HSE06+SOC run on rhombohedral ordered In0.5Ga0.5O (R-3m), p-type transport finished: highest power factor over relaxation time (300 K) = 14 ×10¹⁰ W/(m K² s), highest power factor over relaxation time (600 K) = 19 ×10¹⁰ W/(m K² s), highest power factor over relaxation time (900 K) = 23 ×10¹⁰ W/(m K² s)
r²SCAN+SOC run on Ag6MgF8 (R-3), electrons (remark: The undoped crystal's own electrons and holes change the coefficient by 10 μV/K or more up to 10¹⁸ per cm³ at 900 K, and the second set's often at heavier doping and lower temperature too. Those values hang on the gap, and on giving electrons and holes the same relaxation time. r2SCAN usually makes a gap too narrow. HSE06 gives these bands a gap of 2.28 eV) finished: highest power factor over relaxation time (300 K) = 3.0 ×10¹⁰ W/(m K² s), highest power factor over relaxation time (600 K) = 8.4 ×10¹⁰ W/(m K² s), highest power factor over relaxation time (900 K) = 15 ×10¹⁰ W/(m K² s)